Simulation summary

1. interstitial O near the a-SiO₂/a-InGaZnO₄ interface, amorphous InGaZnO₄ layer, 3.7 Å away from interface 1, bonded to 1 oxygen when the charge is +2, and to 2 gallium and 1 indium when it is -2: HISS (remark: one site in one model; shallow levels aren't counted; includes a wider rearrangement of the stack; the defect moves or rebonds away from this site; its depth differs with its charge) thermodynamically stable charge state with EF at the valence band maximum of amorphous InGaZnO₄ 2 e, stable charge q with the Fermi energy at the amorphous InGaZnO₄ conduction-band edge -2 e